Task: estimate the r2SCAN+rVV10 result for the band of the bend of OH bonded to Si (mixed with the Si-O stretch of OH bonded to Si; the lower in wavenumber of 2 such; one mode per cell) at the reacting site before the step O-H* + Mo(NtBu)2(NMe2)2 → O-Mo(NtBu)2(NMe2)* + HNMe2 on low-cristobalite SiO2(101) (single-silanol coverage: 4.9 nm⁻²) (1.6 nm² surface cell).
Answer: share of the named motion in the band 49 %

Task: estimate the r2SCAN+rVV10 result for the band of the bend of OH bonded to Si (one mode per cell) at the reacting site after the step O-H* + MoO2Cl2 → O-MoO2Cl* + HCl on Si(100)-(2×1), with one OH and one H on each dimer, and every OH on the same side of the row (1.2 nm² cell) (remark: the product may have lower forms).
Answer: share of the named motion in the band 60 %